First-principles data

optB88-vdW gives SrZnF5 in C2/c a mean density of states in a window of roughly ±0.4 eV centred on EF of 1.063 states/eV per atom.
PBEsol gives MgCd2AsClI2 in #6 (remark: doubtful) a static dielectric constant of 8.6.
PET-OMat-S (machine-learned potential) predicts that B1 CrC (+0.8% (110) biaxial strain) has a lowest optical-branch frequency at the BZ center (negative for an imaginary mode) of 388.8 1/cm.
r2SCAN predicts that ordered Ga0.5Al0.5P in #156 has an average volume per atom of 20.4 A^3/atom.
HSE06 gives HfZrRu2Bi2 in P-4m2 a lowest optical-branch frequency at the BZ center (negative for an imaginary mode) of 65.89 1/cm.
r2SCAN predicts that ordered Ga0.4Al0.6P in #44 has a computed minimum direct band gap of 1.891 eV.
HSE06 gives RbCd2BO3Br2 in #155 (in the RbZn2BO3Br2 lattice) a computed Eg of 4.05 eV.
PBEsol predicts that B2 NiAl (sheared by +3% between the [110] and [001] axes) has a lowest optical-branch frequency at the BZ center (negative for an imaginary mode) of 283.4 1/cm.
PBEsol gives CaAl2P2 in R-3m (remark: doubtful: the gap is so narrow that the bands may be crossed or inverted) a computed Eg of 0.13 eV.
PET-MAD-S 1.6 (machine-learned potential) predicts that Zr2SnN in R-3m (remark: without LO-TO splitting) has an ω_max(Γ) of 456 1/cm.
PBEsol predicts that NbMo2VSi4 (niobium molybdenum vanadium silicide) in #25 has a mean density of states in a window of roughly ±0.2 eV centred on EF of 0.609 states/eV per atom.
optB88-vdW predicts that PbSe2 (lead selenide) in #140 (+1.5% uniaxial strain parallel to [100]) (remark: without LO-TO splitting) has an ω_max(Γ) of 246 1/cm.
PBEsol gives CsLaTl2I6 (cesium lanthanum thallium iodide) in #146 (in the RbLaTl2I6 lattice) a lowest optical-branch frequency at the BZ center (negative for an imaginary mode) of 21.61 1/cm.
r2SCAN predicts that ordered LiBa0.5Sr0.5Sb in #164 has an average volume per atom of 30.0 A^3/atom.
DD-RSH-CAM predicts that Li3BaSr2P3 (lithium barium strontium phosphide) in #155 has a computed Eg of 1.69 eV.
MACE-MPA-0 (machine-learned potential) gives ScTi3Ag4 in I4mm a bulk elastic modulus of 108 GPa.
HSE06 predicts that ZrSiC2 in #186 (-1.5% (0001) biaxial strain) has a computed Eg of 1.48 eV.
PET-OMat-S (machine-learned potential) predicts that HfCuGe in P63/mmc (remark: without LO-TO splitting) has an ω_max(Γ) of 277 1/cm.
SevenNet-0+D3(BJ) (machine-learned potential) predicts that In2GaAsSb2 in P3m1 has a bulk elastic modulus of 44 GPa.
r2SCAN gives InAl2P3 in I-4m2 (+1% uniaxial strain along [001]) a computed minimum direct band gap of 2.143 eV.
PBEsol predicts that VNb4 in R-3m has an average volume per atom of 16.7 A^3/atom.
PBEsol gives the Ta-Ru compound TaRu3 in #139 (in the WRu3 lattice) an electrical resistivity at 300 K of 14.0 uOhm cm.
DD-RSH-CAM predicts that Al2BP3 in #119 (sheared by +6.75% between the [110] and [001] axes) has a computed minimum direct band gap of 1.771 eV.
PBEsol gives ordered FrNaTe0.75Se0.25 in #107 (+2% uniaxial strain parallel to [110]) an elastic strain energy of 1.107 meV/atom and a tension-positive uniaxial stress of 0.458 GPa.